Crystal  System  Functional  Result
Ni3Sn-type InTi3  -  vdW-DF2  average DOS within approximately ±0.4 eV of the Fermi level 1.299 states/eV per atom
AlCa2Ga3  slab cut parallel to the (010) plane, thickness ≈ 9 Å, indices referred to the ordered cell, Zn substituted for the outermost Al  GGA-PBEsol  WF 3.8 eV